Computed values

* Zr6TlAl6C9Sb2 (No. 164): r2SCAN atomic volume 14.7 A^3/atom
* Mn3Fe2GaGe2 (No. 63): r2SCAN atomic volume 13.7 A^3/atom
* InRe3N6 (I41/amd): r2SCAN atomic volume 22.6 A^3/atom
* CaMgMo6Se8 (No. 2): r2SCAN atomic volume 21.8 A^3/atom